Calculated properties

| crystal | case | method | remark | result |
|---|---|---|---|---|
| ZnO (wurtzite), Be content 25% of cation sites | (0001) monodomain film, in-plane biaxial strain -1%, a single quasi-random Zn36Be12O48 configuration | r2SCAN+rVV10 | - | clamped-ion piezoelectric constant e33 -0.67 C/m²; internal-strain part of the piezoelectric constant e33 1.58 C/m²; clamped-ion elastic constant C33 367 GPa |
| AlN (wurtzite), Sc content 37.5% of cation sites | no applied stress, one SQS realization with cell contents Al30Sc18N48, uniformly poled (one domain) | r2SCAN+rVV10 | - | clamped-ion piezoelectric constant e33 -0.52 C/m²; internal-strain part of the piezoelectric constant e33 3.12 C/m²; clamped-ion elastic constant C33 351 GPa |
| wurtzite-type Al0.75Sc0.25N containing 2.08 at.% substitutional arsenic on an anion basis | no applied stress, one SQS realization with cell contents Al36Sc12N47As, uniformly poled (one domain) | r2SCAN+rVV10 | - | clamped-ion piezoelectric constant e33 -0.48 C/m²; internal-strain part of the piezoelectric constant e33 2.64 C/m²; clamped-ion elastic constant C33 386 GPa |
| wurtzite GaN with Ca on 8.33% of the cation sites and Ti on 8.33% of the cation sites | (0001) film at +2% biaxial strain, one quasi-random Ga40Ca4Ti4N48 cell, single domain | r2SCAN+rVV10 | - | clamped-ion piezoelectric constant e33 -0.80 C/m²; internal-strain part of the piezoelectric constant e33 2.25 C/m²; clamped-ion elastic constant C33 383 GPa |
| polar orthorhombic HfO2 (space group Pca2_1) with 3.12% of the cations replaced by In and 3.12% by Ta | cell and ions relaxed to zero stress, single Hf30InTaO64 SQS cell, single-domain state, 1 along the long axis, 3 along P measured from the fluorite phase | r2SCAN+rVV10 | - | clamped-ion piezoelectric constant e33 0.62 C/m²; internal-strain part of the piezoelectric constant e33 -2.02 C/m²; clamped-ion elastic constant C33 453 GPa |
| AlN (wurtzite), B content 16.7% of cation sites | (0001) monodomain film, in-plane biaxial strain -2%, a single quasi-random Al40B8N48 configuration | r2SCAN+rVV10 | linear only in small strains; functionals disagree widely | clamped-ion piezoelectric constant e33 -0.59 C/m²; internal-strain part of the piezoelectric constant e33 -0.27 C/m² |
| polar orthorhombic (Pca21) ZrO2 with Gd on 6.25% of the cation sites and compensating vacancies on 1.56% of the O sites | (111) film, -1% biaxial strain, Zr30Gd2O63 SQS cell, single domain, axis 1 = long axis, axis 3 ∥ P (fluorite reference) | r2SCAN+rVV10 | functionals disagree widely | clamped-ion piezoelectric constant e33 0.61 C/m²; internal-strain part of the piezoelectric constant e33 -1.96 C/m² |
| polar orthorhombic (Pca21) HfO2 with Sc on 6.25% of the cation sites and W on 3.12% of the cation sites | stress-free, one quasi-random Hf29Sc2WO64 cell, single domain, axis 1 the long one and 3 along the polarization as counted from fluorite | r2SCAN+rVV10 | - | clamped-ion piezoelectric constant e33 0.62 C/m²; internal-strain part of the piezoelectric constant e33 -2.07 C/m²; clamped-ion elastic constant C33 454 GPa |
| strontium-substituted ZrO2 in the ferroelectric o-phase (Pca21) with a cation doping level of 6.25%, a compensating vacancy concentration of 3.12% of O sites and sequential dopant filling of adjacent (001) cation layers | zero stress, Zr30Sr2O62 supercell, single domain, axis 1 ∥ long axis, axis 3 ∥ P (fluorite reference) | r2SCAN+rVV10 | functionals disagree widely | clamped-ion piezoelectric constant e33 0.53 C/m²; internal-strain part of the piezoelectric constant e33 -1.83 C/m² |
| wurtzite ZnO with Cd on 41.7% of the cation sites | stress-free, one quasi-random Zn28Cd20O48 cell, single domain | r2SCAN+rVV10 | the gap is narrow, which makes responses unsure | clamped-ion piezoelectric constant e33 -0.66 C/m²; internal-strain part of the piezoelectric constant e33 2.15 C/m²; clamped-ion elastic constant C33 264 GPa |
| polar orthorhombic (Pca21) HfO2 with Mg on 6.25% of the cation sites and compensating vacancies on 3.12% of the O sites | (001) film, +2% biaxial strain, Hf30Mg2O62 SQS cell, single domain, axis 1 = long axis, axis 3 ∥ P (fluorite reference) | r2SCAN+rVV10 | - | clamped-ion piezoelectric constant e33 0.48 C/m²; internal-strain part of the piezoelectric constant e33 -1.88 C/m²; clamped-ion elastic constant C33 428 GPa |
| Ga0.75Sc0.25N (wurtzite), Lu content 2.08% of cation sites | no applied stress, one SQS realization with cell contents Ga35Sc12LuN48, uniformly poled (one domain) | r2SCAN+rVV10 | - | clamped-ion piezoelectric constant e33 -0.88 C/m²; internal-strain part of the piezoelectric constant e33 2.45 C/m²; clamped-ion elastic constant C33 377 GPa |
| Zn-substituted wurtzite Al0.67Sc0.33N, 6.25% on cation sites, with 2.08% of N sites vacant to compensate | no applied stress, one SQS realization with cell contents Al29Sc16Zn3N47, uniformly poled (one domain) | r2SCAN+rVV10 | - | clamped-ion piezoelectric constant e33 -0.49 C/m²; internal-strain part of the piezoelectric constant e33 3.01 C/m²; clamped-ion elastic constant C33 354 GPa |
| wurtzite-structure AlN containing 8.33 at.% zinc and 8.33 at.% silicon relative to total cations | (0001) monodomain film, in-plane biaxial strain +1%, a single quasi-random Al40Zn4Si4N48 configuration | r2SCAN+rVV10 | - | clamped-ion piezoelectric constant e33 -0.43 C/m²; internal-strain part of the piezoelectric constant e33 2.02 C/m²; clamped-ion elastic constant C33 463 GPa |
| Al0.67Sc0.33N (wurtzite), Y content 4.17% of cation sites | no applied stress, one SQS realization with cell contents Al30Sc16Y2N48, uniformly poled (one domain) | r2SCAN+rVV10 | - | clamped-ion piezoelectric constant e33 -0.50 C/m²; internal-strain part of the piezoelectric constant e33 3.12 C/m²; clamped-ion elastic constant C33 353 GPa |
| polar orthorhombic (Pca21) HfO2 with Ti on 6.25% of the cation sites | (111) film at 0% biaxial strain, one quasi-random Hf30Ti2O64 cell, single domain, axis 1 the long one and 3 along the polarization as counted from fluorite | r2SCAN+rVV10 | - | clamped-ion piezoelectric constant e33 0.64 C/m²; internal-strain part of the piezoelectric constant e33 -2.23 C/m²; clamped-ion elastic constant C33 456 GPa |